Simulation summary

PBE+U gives BaFeSiO4 [Pnma] a largest local magnetic moment (spin contribution) of 3.740 μB.

GGA-PBEsol predicts that indium gallium scandium nitride (InGa$_{5}$Sc$_{2}$N$_{8}$) [P-42m, #111] has an electron effective mass m* of 0.24 m₀.

GGA-PBEsol gives CdHgSeTe [R3m] (+1% uniaxial strain along [0001]) a lattice parameter a of 4.458 Å, a unit cell dimension c of 22.06 Å, a density ρ of 6.817 g/cc, an average distance from each atom to its closest neighbor of 2.691 Å, a shortest Se–neighbor distance in the first coordination shell of 2.638 Å and a longest Se bond length in the first coordination shell of 2.708 Å.

GGA-PBEsol predicts that Ti$_{2}$N$_{2}$O [Cmc2$_{1}$, #36] (+0.75% (010) biaxial strain) has a cell volume per atom of 16 Å³ per atom.

PBEsol0 gives lead tin bromide (PbSnBr$_{4}$) [R-3m, #166] a calculated VBM–CBM gap of 3.6 eV.

PET-OMAD-S (machine-learned potential) gives In$_{5}$AlP$_{5}$As [P3m1, #156] (+0.8% uniaxial deformation along [1-100]) a cell volume per atom of 25 Å³ per atom.

GW (G0W0@PBE) gives sodium arsenide (Na$_{3}$As) [P6$_{3}$/mmc, #194] a calculated VBM–CBM gap of 0.7 eV.

GGA-PBE gives YLiOSe [P3m1, #156] (same cell size and shape as YLiOTe) an average distance from each atom to its closest neighbor of 2.276 Å and an average distance from the Se site to its 3 nearest neighbors of 2.432 Å.